DFT results

When a neutral Ga-on-As antisite defect in Ga2AsSb [P3m1] (36 atoms per supercell) is calculated with DFT-r2SCAN, the mean radial displacement of the defect's first coordination shell (positive outward) is -0.065 angstrom and the maximum host-atom displacement Δr_max is 0.077 angstrom.
We ran DFT-PBEsol on a neutral W monovacancy (site 3 of 3) in ZrWN2 [P3] (36 atoms per supercell) and found that its mean radial displacement of the defect's first coordination shell (positive outward) is 0.064 angstrom and its maximum host-atom displacement Δr_max is 0.143 angstrom.
When a neutral S-on-Se antisite (site 1 of 3) in Pb6SSe3Te2 [P3m1] (48-atom cell) is calculated with DFT-PBEsol, the mean radial displacement of the defect's first coordination shell (positive outward) is -0.059 angstrom and the maximum host-atom displacement Δr_max is 0.075 angstrom.
We ran PBE+D3(BJ) on a neutral Ta vacancy in TaNbS4 [P63/mmc] (36-atom cell) and found that its mean radial displacement of the defect's first coordination shell (positive outward) is -0.005 angstrom and its maximum host-atom displacement Δr_max is 0.125 angstrom.
When a neutral Sb-on-Mg antisite defect in MgSb2O6 (magnesium antimonate) [P4_2/mnm] (36 atoms per supercell) is calculated with DFT-PBEsol, the mean radial displacement of the defect's first coordination shell (positive outward) is 0.097 angstrom and the maximum host-atom displacement Δr_max is 0.143 angstrom.
When a neutral Ta vacancy (3-fold site) in TaN [P-62m] (36-atom cell) is calculated with DFT-PBEsol, the mean radial displacement of the defect's first coordination shell (positive outward) is 0.029 angstrom and the maximum host-atom displacement Δr_max is 0.031 angstrom.
When a neutral Al vacancy in AlSe [C2/m] (36-atom cell) is calculated with r2SCAN+D3(BJ), the mean radial displacement of the defect's first coordination shell (positive outward) is -0.425 angstrom and the maximum host-atom displacement Δr_max is 1.008 angstrom.
When a neutral Rb monovacancy in CsRb3H4 [Pm-3m] (32 atoms per supercell) is calculated with DFT-PBEsol, the mean radial displacement of the defect's first coordination shell (positive outward) is 0.242 angstrom and the maximum host-atom displacement Δr_max is 0.257 angstrom.
When a neutral Pb-on-Pd antisite defect (5-fold site) in PbPd2As2 [P4/nmm] (30 atoms per supercell) is calculated with DFT-PBE, the mean radial displacement of the defect's first coordination shell (positive outward) is 0.294 angstrom and the maximum host-atom displacement Δr_max is 0.310 angstrom.
When a neutral Sn-on-Ge antisite defect (site 4 of 5) in SnSi4Ge5 [Cm] (30 atoms per supercell) is calculated with DFT (LDA), the mean radial displacement of the defect's first coordination shell (positive outward) is 0.129 angstrom and the maximum host-atom displacement Δr_max is 0.134 angstrom.
We ran DFT-PBE on a neutral Ta vacancy (next to 4 As and 2 P) in Ta2AsP [Imm2] (36-atom cell) and found that its mean radial displacement of the defect's first coordination shell (positive outward) is -0.068 angstrom and its maximum host-atom displacement Δr_max is 0.086 angstrom.
We ran DFT-PBE on a neutral monovacancy in hcp copper [P6_3/mmc] (36 atoms per supercell) and found that its mean radial displacement of the defect's first coordination shell (positive outward) is -0.026 angstrom and its maximum host-atom displacement Δr_max is 0.030 angstrom.